First-principles data

Sn3Te2I2 (R-3m)
functional: r²SCAN+rVV10
E_form: -0.38 eV atom⁻¹

ScLiS2 (P-3m1)
functional: DFT (r2SCAN)
E_form: -2.00 eV atom⁻¹

TlI5 (Immm)
functional: r²SCAN+rVV10
E_form: -0.18 eV atom⁻¹

Nb2O5 (niobium pentoxide) (C2)
functional: DFT (r2SCAN)
E_form: -2.54 eV atom⁻¹
expt.: Nb2O5 (phase not stated): formation enthalpy = -462.96 kcal/mol (298 K)

ZnPtNbLi (F-43m)
functional: DFT (r2SCAN)
E_form: -0.52 eV atom⁻¹

HoPd2Pb (Fm-3m)
functional: DFT (r2SCAN)
E_form: -0.76 eV atom⁻¹

Pb3V2O8 (C2/c)
functional: DFT (r2SCAN)
E_form: -2.07 eV atom⁻¹
expt.: Pb3V2O8 (P21/c): formation enthalpy = -2374 kJ/mol (298 K)

ZnSrAs2 (Imm2)
functional: r²SCAN+rVV10
E_form: -0.85 eV atom⁻¹

Na4LiMg2AlF12 (P21)
functional: DFT (r2SCAN)
E_form: -3.47 eV atom⁻¹

Zn2Pd3Ba (P6/mmm)
functional: DFT (r2SCAN)
E_form: -0.66 eV atom⁻¹

ThTe2Cl2 (P-1)
functional: r²SCAN+D4
E_form: -1.71 eV atom⁻¹

Bi2Ni9S8 (P4/mmm)
functional: r²SCAN+rVV10
E_form: -0.42 eV atom⁻¹

YPt4Ge12 (Im-3)
functional: DFT (r2SCAN)
E_form: -0.34 eV atom⁻¹

Al2Be2Y (P4/nmm)
functional: DFT (r2SCAN)
E_form: -0.29 eV atom⁻¹

NiScC2 (P4/nmm)
functional: DFT (r2SCAN)
E_form: -0.37 eV atom⁻¹

NbZrGe2Sb2 (P4mm)
functional: DFT (r2SCAN)
E_form: -0.51 eV atom⁻¹

GdMnOsH6 (F-43m)
functional: DFT (r2SCAN)
E_form: -0.34 eV atom⁻¹

MoO3·H2O (P21)
functional: r²SCAN+rVV10
E_form: -1.66 eV atom⁻¹
expt.: H2MoO4 (P-1): formation enthalpy = -1046 kJ/mol, or -1.5487 eV/atom (white form)

Sc2YTe3 (P63/mmc)
functional: DFT (r2SCAN)
E_form: -1.38 eV atom⁻¹

Ca2LuAsO6 (R-3)
functional: DFT (r2SCAN)
E_form: -2.84 eV atom⁻¹

scheelite hafnium germanate
functional: hybrid DFT (HSE06)
E_form: -2.68 eV atom⁻¹

Pb3CdBa (I4mm)
functional: DFT (r2SCAN)
E_form: -0.37 eV atom⁻¹

YAgTe2 (P-421m)
functional: r²SCAN+rVV10
E_form: -1.08 eV atom⁻¹

zinc-blende gallium nitride (F-43m)
functional: hybrid DFT (HSE06)
E_form: -0.55 eV atom⁻¹
expt.: GaN (P63mc): formation enthalpy = -37.7 kcal/mol, or -0.817 eV/atom (N2 equilibrium pressure)